DFT results

formula, system, theory, remark, quadrupole coupling C_Q of ⁶⁷Zn [MHz]
amorphous In-Ga-Zn-O (In:Ga:Zn = 1:1:2), "Zn atom (bonded to 4 O; 2.96 Å from the defect) at an O vacancy holding two H (charge 0; as two H on metals; the missing O was bonded to 2 In and 2 Zn; nearest metals Zn at 2.1 Å, Zn at 2.2 Å, In at 2.2 Å, In at 2.5 Å and Zn at 3.5 Å)", HSE06 on r²SCAN geometries, such values missed their lab check; a learned potential made the glass, 23.4
amorphous In-Ga-Zn oxide (In:Ga:Zn = 1:1:4), "Zn atom (bonded to 4 O; 2.47 Å from the defect) at an O vacancy (charge +2; the missing O was bonded to 1 In, 1 Ga and 1 Zn; nearest metals In at 2.3 Å, Zn at 2.5 Å, Ga at 2.7 Å, In at 3.4 Å and In at 3.5 Å)", LAK on r²SCAN geometries, such values missed their lab check; a learned potential made the glass, 17.9